DFT results

Crystal & Symmetry & Case & Theory & Ionization energy [eV] \\
\hline
Mn$_{3}$O$_{8}$P$_{2}$ & P2$_{1}$/c, no. 14 & (100) surface plane & r2SCAN & 6.12 \\
ZnAl2O4 spinel & Fd-3m & (100) surface & r2SCAN & 6.10 \\
beta-O$_{3}$Te & - & (21$\bar{3}$1) surface plane & r2SCAN & 6.33 \\
Lu$_{5}$S$_{2}$Se$_{6}$ & P4$_{3}$32, no. 212 & (100) surface plane & r²SCAN+rVV10 & 5.66 \\
AgCs$_{2}$S$_{4}$V & Fddd, no. 70 & (011) surface plane & r2SCAN & 4.38 \\
Al$_{5}$AsP$_{4}$ & Cmc2$_{1}$, no. 36 & (510) surface plane & r²SCAN+rVV10 & 5.84 \\
3R-AlCuO$_{2}$ & - & (01$\bar{1}$2) surface plane & PBEsol & 4.81 \\
CaYO(BO3) & Pnma & (210) surface & r2SCAN & 5.68 \\
low-pressure BMg$_{3}$N$_{3}$ & - & (10$\bar{1}$0) surface plane & r2SCAN & 3.78 \\
BrSbSe & P$\bar{3}$m1, no. 164 & (0001) surface plane & r²SCAN+D4 & 6.09 \\
AuS$_{2}$Y & R$\bar{3}$m, no. 166 & (01$\bar{1}$2) surface plane & r2SCAN & 5.90 \\
Cu$_{2}$Nb$_{8}$O$_{21}$ & C2/m, no. 12 & (010) surface plane & r2SCAN & 5.81 \\
CaO$_{2}$Sr & R$\bar{3}$m, no. 166 & (10$\bar{1}$4) surface plane & r2SCAN & 3.92 \\
ThTiO4 & I41/amd & (100) surface & r2SCAN & 7.05 \\
Al$_{3}$GaN$_{4}$ & Pmn2$_{1}$, no. 31 & (010) surface plane & r²SCAN+rVV10 & 5.93 \\
Cu$_{3}$Mn$_{2}$O$_{12}$Ta$_{2}$ & Pn$\bar{3}$, no. 201 & (100) surface plane & r²SCAN+U & 6.42 \\
RbHf4Ta2N9 & P-1 & (001) surface & r2SCAN & 3.21 \\
CuZnScO3 & R3m & (11-20) surface & r2SCAN & 4.53 \\
CuGeO$_{3}$ & P2$_{1}$/c, no. 14 & (100) surface plane & r²SCAN+U & 7.26 \\
O$_{6}$Tl$_{2}$W & Pbcn, no. 60 & (010) surface plane & r2SCAN & 7.24 \\
Cs2TiTeS2 & Cmcm & (001) surface & r2SCAN & 4.99 \\
Ni(BF4)F & P-1 & (100) surface & r²SCAN+U+rVV10 & 9.25 \\
Na3LiMo6Se8 & P-1 & (010) surface & r2SCAN & 3.46 \\
GeAs & C2/m & (001) surface & r2SCAN & 5.43 \\
NaGaSe2 & I-42d & (110) surface & r²SCAN+rVV10 & 5.67 \\
AlCa$_{2}$FO$_{4}$Sr & I4/mcm, no. 140 & (101) surface plane & r2SCAN & 5.70 \\
Gd$_{3}$N$_{2}$O$_{4}$Ta & Cmc2$_{1}$, no. 36 & (110) surface plane & r2SCAN & 4.74 \\
alpha-BrHfN & - & (001) surface plane & r2SCAN & 6.41 \\
B8 BeSe & - & (11$\bar{2}$0) surface plane & r2SCAN & 5.92 \\
As$_{2}$GaNaSr$_{4}$Te$_{3}$ & C2/c, no. 15 & (103) surface plane & r²SCAN+rVV10 & 4.12 \\
BeO$_{4}$W & P6$_{3}$mc, no. 186 & (10$\bar{1}$0) surface plane & r2SCAN & 8.26 \\
perovskite GaO$_{3}$Y & - & (010) surface plane & r²SCAN+rVV10 & 6.54 \\